Simulation summary

r²SCAN gives vanadium substituting for tin in chalcopyrite-type zinc tin antimonide (10% V doping) (remark: doubtful: the moment doesn't fit the electron count, so bands are partly filled on this k-mesh) a net spin moment of the cell of 1.75 μB and a largest spin moment on one atom of 2.204 μB.
HSE06 gives dialuminum trisulfide (space group No. 167) a computed band gap of 3.39 eV. Experimentally, Al2S3 (α, P61) has a band gap of 4.1 eV (300 K).
PBEsol predicts that the (010) surface of CaO3 (space group Aea2) (9.1 Å film) has an ionization energy of 4.92 eV.
LDA gives bismuth substituting for silicon (4-fold site) in AlNi<sub>4</sub>Y<sub>2</sub>Si<sub>3</sub> (space group No. 21) (sublattice concentration 1/9) (remark: doubtful: it includes the strain energy of another functional's geometry) a substitution energy of 1.96 eV.
OFR2 predicts that Fr<sub>2</sub>SiCl<sub>6</sub> (space group No. 225) has a computed widest gap near the Fermi level of 3.509 eV and a computed gap between filled and empty levels of 3.509 eV.
HSE06+BSE predicts that an atomically thin sheet of Mo<sub>3</sub>S<sub>3</sub>SeTe<sub>2</sub> (space group No. 8) (1-layer slab) has a binding energy of the lowest direct exciton of 0.481 eV and an energy of the lowest bright exciton of 1.555 eV.
vdW-DF-cx gives Mg<sub>15</sub>Sb (space group No. 187) a density of states within about 0.4 eV of the Fermi level of 0.408 states/eV per atom.
optB88-vdW gives a neutral nickel vacancy (11-fold site) in Ni<sub>6</sub>ScP<sub>4</sub> (space group No. 187) (33-atom supercell, elemental reference states) (remark: doubtful: it includes the strain energy of another functional's geometry) a defect formation energy of 0.94 eV.
DSH gives silicon substituting for phosphorus in LaH<sub>6</sub>P<sub>3</sub>O<sub>12</sub> (space group No. 143) (sublattice concentration 1/9) (remark: doubtful) a computed widest gap near the Fermi level of 4.742 eV.
r²SCAN predicts that LiNa<sub>3</sub>C<sub>4</sub>N<sub>4</sub> (space group No. 6) has a volume of 23.9 Å³/atom.
PBEsol predicts that a (001)-oriented Sn<sub>3</sub>Nb<sub>2</sub> surface (space group No. 64) (film 7.1 angstroms in thickness) has a density of states within about 0.2 eV of the Fermi level of 0.698 states/eV per atom.
HSE12 gives a (11-20)-oriented lutetium oxyselenide surface (space group No. 164) (film 3.7 angstroms in thickness) an ionization energy of 5.79 eV.
LDA predicts that a (110)-oriented Al<sub>3</sub>Sc<sub>5</sub> surface (space group No. 123) (film 4.4 angstroms in thickness) (remark: doubtful: it includes the strain energy of another functional's geometry) has a surface energy of 1.54 J/m2.
EAM (force field) predicts that NiPt<sub>4</sub>Co<sub>3</sub> (space group No. 139) has a lowest optical phonon at the zone centre (negative if imaginary) of 80.87 cm⁻¹.
HSE06 gives a (101)-oriented iron disilicide surface (space group No. 123) (film 7.1 angstroms in thickness) a density of states within about 0.2 eV of the Fermi level of 0.194 states/eV per atom.
HSEsol predicts that In<sub>5</sub>NiLa<sub>3</sub> (space group No. 157) has a density of states within about 0.4 eV of the Fermi level of 0.362 states/eV per atom.
r²SCAN predicts that niobium substituting for scandium in Ga<sub>2</sub>CuSc (space group No. 123) (sublattice concentration 1/8) has a density of states within about 0.4 eV of the Fermi level of 0.431 states/eV per atom.
TM predicts that niobium substituting for tantalum in TaZrHfSi<sub>6</sub> (space group No. 3) (sublattice concentration 1/4) (remark: doubtful: it includes the strain energy of another functional's geometry) has a substitution energy of -0.20 eV.
MACE-MPA-0 (machine-learned potential) predicts that AuIrHf<sub>4</sub>Si<sub>4</sub> (space group No. 83) has an energy of formation of -0.78 eV/atom.
OFR2 gives La2AsTe (space group P4/mmm) a density of states within about 0.4 eV of the Fermi level of 0.479 states/eV per atom.
SCAN+rVV10 predicts that Al<sub>3</sub>Mo<sub>2</sub>V<sub>2</sub> (space group No. 166) has a computed band gap of 0.00 eV.
PET-OMat-S (machine-learned potential) gives Ru2IrRhCo (space group C2/c) a volume of 13.4 Å³/atom.
PET-OMat-S (machine-learned potential) predicts that molybdenum substituting for niobium in NbFeGe<sub>2</sub> (space group No. 129) (sublattice concentration 1/8) has a substitution energy of 0.88 eV.
PBEsol predicts that a (11-20)-oriented MnSrTeO<sub>6</sub> surface (space group No. 149) (film 10.2 angstroms in thickness) has an electron affinity of 5.34 eV.